We ran DFT-HSE06 on Ga on Al's site next to Y on Al's site in alpha-Al2O3 (R-3c) (charge -1, spin 1/2, about C1 symmetry, nucleus: O with 2 Al at 1.74 to 1.83 Å, 1 Ga at 2.04 Å and 1 Y at 2.20 Å, 2.04 Å from the atom with the most spin) (remark: this charge is never the stable one) and found that its principal ¹⁷O hyperfine value (smallest in size) is -152 MHz, its principal ¹⁷O hyperfine value (middle in size) is -152 MHz, its principal ¹⁷O hyperfine value (largest in size) is -210 MHz and its core-polarization part of the isotropic ¹⁷O hyperfine coupling is 13.5 MHz.
We ran DFT-HSE06 on a defect pair of Nb substituting for Zr and Sc substituting for Zr in monoclinic zirconium dioxide (charge -1, spin 1/2, about C1 symmetry, nucleus: O with 1 Nb at 2.04 Å and 2 Zr at 2.05 to 2.18 Å, 2.04 Å from the atom with the most spin) and found that its principal ¹⁷O hyperfine value (smallest in size) is -4.18 MHz, its principal ¹⁷O hyperfine value (middle in size) is 5.11 MHz, its principal ¹⁷O hyperfine value (largest in size) is 5.87 MHz and its core-polarization part of the isotropic ¹⁷O hyperfine coupling is 0.77 MHz.
When a defect pair of Lu substituting for Hf and Sn substituting for Hf in baddeleyite-type hafnia (charge 0, spin 1/2, about C1 symmetry, nucleus: O with 3 Hf at 2.05 to 2.13 Å, 2.76 Å from the atom with the most spin) is calculated with DFT-HSE06, the principal ¹⁷O hyperfine value (smallest in size) is 0.90 MHz, the principal ¹⁷O hyperfine value (middle in size) is 0.93 MHz, the principal ¹⁷O hyperfine value (largest in size) is -10.3 MHz and the core-polarization part of the isotropic ¹⁷O hyperfine coupling is 2.94 MHz.
When a defect pair of N substituting for O and N substituting for O in rock-salt magnesium oxide (charge -1, spin 1/2, about D2h symmetry, nucleus: O with 6 Mg at 2.05 to 2.16 Å, 3.02 Å from the atom with the most spin, mean of 4 alike) is calculated with DFT-HSE06, the principal ¹⁷O hyperfine value (smallest in size) is 2.98 MHz, the principal ¹⁷O hyperfine value (middle in size) is 3.86 MHz, the principal ¹⁷O hyperfine value (largest in size) is 3.96 MHz and the core-polarization part of the isotropic ¹⁷O hyperfine coupling is -0.05 MHz.
When a defect pair of N substituting for O and Zn substituting for Ga in monoclinic gallium(III) oxide (charge +2, spin 1, on the Ga site with 4 O at a mean 1.84 Å and the O site with 3 Ga at a mean 1.91 Å, about C1 symmetry, nucleus: O with 3 Ga at 1.85 to 1.94 Å, 2.68 Å from the atom with the most spin) is calculated with DFT-HSE06 (remark: the ground state is unsure), the principal ¹⁷O hyperfine value (smallest in size) is -1.54 MHz, the principal ¹⁷O hyperfine value (middle in size) is -1.68 MHz, the principal ¹⁷O hyperfine value (largest in size) is -9.33 MHz and the core-polarization part of the isotropic ¹⁷O hyperfine coupling is 1.96 MHz.